Simulation summary

Task: estimate the DFT-r2SCAN result for TmSbO<sub>4</sub> (P2<sub>1</sub>/c, monoclinic).
Answer: shortest Sb–O bond length 1.94 Å and shortest Tm–O bond length 2.17 Å

Task: estimate the DFT-r2SCAN result for Y2RhIrGa4 (Amm2).
Answer: C44 10.0 GPa, C55 55.2 GPa and C66 77.2 GPa

Q: What does r²SCAN+U give for MnZnF<sub>4</sub> (C2/c, monoclinic)?
A: The modulus of the manganese nuclear quadrupole coupling e²Qq/h is 45.8 MHz and the highest Mn NQR frequency is 12.9 MHz.

Task: estimate the r²SCAN+rVV10 result for MgNpCl6 (R-3).
Answer: electron DOS effective mass 7.1 m0, conduction-band effective DOS at room temperature 4.8e+20 per cm³, energy distance to the next-lowest conduction band with the same spin orientation 0.02 eV, energy separation to the opposite-spin conduction band minimum 0.60 eV, hole effective mass m<sub>h</sub>* 13 m0 and m<sub>h</sub>* (DOS) 15 m0

Task: estimate the DFT-r2SCAN result for PtIrMoNb (Pmmm, orthorhombic).
Answer: platinum 5d occupation number per atom 8.7 and platinum 5d band centre (filled states only, Fermi level at zero) -4.35 eV

Task: estimate the DFT-r2SCAN result for Zn<sub>6</sub>MgSr<sub>2</sub> (P-3m1, trigonal).
Answer: average atomic basin volume of strontium from Bader analysis 20.0 Å3, average atomic basin volume of magnesium from Bader analysis 10.8 Å3 and average atomic basin volume of zinc from Bader analysis 23.7 Å3

Q: What does r²SCAN+rVV10 give for Zr<sub>3</sub>Te<sub>2</sub>S<sub>4</sub> (P3m1, trigonal)?
A: The ratio of bulk modulus to shear modulus is 1.53, the longitudinal wave velocity is 3.58 km s⁻¹, the v<sub>t</sub> is 2.12 km s⁻¹, the average speed of sound is 2.35 km s⁻¹, the Θ<sub>D</sub> is 237 K and the lower limit of lattice thermal conductivity is 0.50 W m-1 K-1.

Q: What does DFT-r2SCAN give for Cu7Ag (Cmmm)?
A: The Cu-3d N(E<sub>F</sub>) per eV per Cu atom is 0.094 and the Ag-4d N(E<sub>F</sub>) per eV per Ag atom is 0.049.

Q: What does r²SCAN+rVV10 give for (N2H5)4(P4O12) (P-1)?
A: The modulus of rigidity is 10.9 GPa, the Young's modulus of elasticity is 28.7 GPa, the transverse contraction ratio is 0.32, the volumetric mass density is 1.90 g/cc, the bulk modulus B is 24.7 GPa and the universal anisotropy factor A<sub>U</sub> is 1.7.

Q: What does DFT-HSE06 give for GaBa<sub>3</sub>O<sub>5</sub> (I4/mcm, tetragonal)?
A: The electron effective mass along the lightest direction is 1.3 m0, the electron effective mass along the heaviest direction is 5.2 m0, the electron DOS effective mass is 1.4 m0, the conduction-band effective DOS at room temperature is 4e+19 per cm³, the hole effective mass m<sub>h</sub>* is 2.8 m0 and the hole effective mass along the lightest direction is 2.1 m0.

Q: What does r²SCAN+rVV10 give for wurtzite-stannite SnHgAg<sub>2</sub>S<sub>4</sub>?
A: The electron effective mass along [100] is 0.094 m0, the electron effective mass along the c axis is 0.098 m0 and the effective mass of electrons along the crystallographic b axis is 0.11 m0.

Task: estimate the DFT-r2SCAN result for GaPt<sub>5</sub>Mg (P4/mmm, tetragonal).
Answer: platinum 5d occupation number per atom 9.1, platinum 5d band centre (filled states only, Fermi level at zero) -2.99 eV, gallium 4s occupation number per atom 1.2, gallium 4s band centre (filled states only, Fermi level at zero) -7.25 eV, gallium 4p occupation number per atom 2.3 and gallium 4p band centre (filled states only, Fermi level at zero) -3.83 eV

Q: What does r²SCAN+rVV10 give for MnCuP<sub>2</sub>Se<sub>6</sub> (C2, monoclinic)?
A: The modulus of the manganese nuclear quadrupole coupling e²Qq/h is 8.90 MHz, the highest Mn NQR frequency is 2.57 MHz, the electric field gradient V<sub>zz</sub> at P is -0.68 ×10²¹ V/m² and the quadrupole asymmetry parameter for phosphorus is 0.46.

Task: estimate the DFT-r2SCAN result for Ga<sub>2</sub>Au<sub>6</sub>Cu<sub>3</sub> (P-1, triclinic).
Answer: copper 3d occupation number per atom 9.8, copper 3d band centre (filled states only, Fermi level at zero) -2.83 eV, gold 5d occupation number per atom 9.7, gold 5d band centre (filled states only, Fermi level at zero) -4.86 eV, gallium 4s occupation number per atom 1.4 and gallium 4s band centre (filled states only, Fermi level at zero) -6.95 eV

Task: estimate the DFT-r2SCAN result for AlCuTa (Amm2, orthorhombic).
Answer: Ta-5d N(E<sub>F</sub>) per eV per Ta atom 0.81, Cu-3d N(E<sub>F</sub>) per eV per Cu atom 0.14 and Al-3p N(E<sub>F</sub>) per eV per Al atom 0.13

Q: What does DFT-r2SCAN give for Au<sub>4</sub>Ag<sub>3</sub>Ca<sub>2</sub> (Fmmm, orthorhombic)?
A: The Ca-3d N(E<sub>F</sub>) per eV per Ca atom is 0.29, the Ag-4d N(E<sub>F</sub>) per eV per Ag atom is 0.046 and the Au-5d N(E<sub>F</sub>) per eV per Au atom is 0.046.